First-principles data

PET-OMat-S+D3(BJ) (machine-learned potential) gives Cl₄LiY in C2/m (+2% [010] uniaxial strain) a volume of 24.8 Å³ per atom.

DFT (PBEsol) gives KSbTe2 in R3m a formation energy of -0.50 eV/atom.